Simulation summary

- cristobalite-type PNO (I2_12_12_1, No. 24), neutral vacancy on the P sublattice, 48-atom supercell, referenced to the pure elements: r²SCAN formation energy E_f 9.1 eV
- Ge15Si (P1), neutral Ge vacancy (site 11 of 15), 32-atom cell, Ge-rich: r2SCAN+rVV10 (remark: doubtful) formation energy E_f 2.6 eV
- TaVSi (P-62m, No. 189), neutral vanadium-on-Si antisite defect (9-fold site), 27-atom supercell, referenced to the pure elements: GGA-PBEsol formation energy E_f 2.5 eV
- FePt4Ni3 (I4/mmm), neutral Fe vacancy, 32-atom cell, from the pure elements: GGA-PBEsol formation energy E_f 1.8 eV
- Zr2TiMo3N6 (P312, No. 149), neutral vacancy on the Zr sublattice (site 1 of 2), 36-atom supercell, referenced to the pure elements: GGA-PBEsol formation energy E_f 3.4 eV
- ZrTi2In5 (I4/mmm), neutral In vacancy (next to 6 In, 4 Ti and 2 Zr), 32-atom cell, from the pure elements: GGA-PBEsol formation energy E_f 1.9 eV
- CsKIn2I4 (P2/m), neutral Cs vacancy, 32-atom cell, from the pure elements: DFT-LDA (remark: doubtful: it includes the strain energy of another functional's geometry) formation energy E_f 3.6 eV
- SrAg8Ga4 (C2/m), neutral Ga vacancy, 26-atom cell, from the pure elements: r2SCAN+SOC (remark: doubtful: it includes the strain energy of another functional's geometry) formation energy E_f 0.8 eV